Computed values

ferroelectric t-PbTiO3(001) (P4mm) between (001)-oriented gold plates with no voltage across them, film thickness 17 cation layers, ending in TiO2, Au (fcc) electrodes matched to the film's in-plane lattice, ideal abrupt monodomain model
functional: r2SCAN+rVV10
remark: not checked against measurements
mean out-of-plane polar cation-anion offset in the bulk: 0.41 Å

short-circuited Pt(111)/Hf0.5Zr0.5O2(111)/Pt(111) capacitor with the film in the ferroelectric Pca2_1 phase, 6 cation planes thick, ordered alloy, fcc Pt strained to fit the film, abrupt single-domain model, polarization counted from cubic fluorite, with 1/2 N added for each outermost cation at its top interface, polarized toward the top interface
functional: r2SCAN+rVV10
remark: not checked against measurements
mean out-of-plane polar cation-anion offset in the bulk: 0.17 Å